Simulation summary

According to DFT (r2SCAN), Ni2Ge (dinickel germanide) (space group #194) has a theoretical density of 9.14 g cm⁻³, a cohesive energy Ec of 4.62 eV atom⁻¹ and a N(EF) of 0.602 per eV per atom. At the DFT (r2SCAN) level, Cu2PtGe (space group P4/mmm) (no spin) shows a theoretical density of 12.25 g cm⁻³, a cohesive energy Ec of 4.46 eV atom⁻¹ and a N(EF) of 0.411 per eV per atom. At the DFT (r2SCAN) level, B2Co5Ta3 (space group #127) shows a theoretical density of 12.40 g cm⁻³, an energy above the lowest-energy combination of other phases of 39 meV atom⁻¹, a cohesive energy Ec of 6.36 eV atom⁻¹ and a N(EF) of 0.26 per eV per atom. According to r²SCAN+U, Mo4O14Tc (space group #156) has a theoretical density of 3.76 g cm⁻³, an energy above the lowest-energy combination of other phases of 50 meV atom⁻¹ and a N(EF) of 0.08 per eV per atom.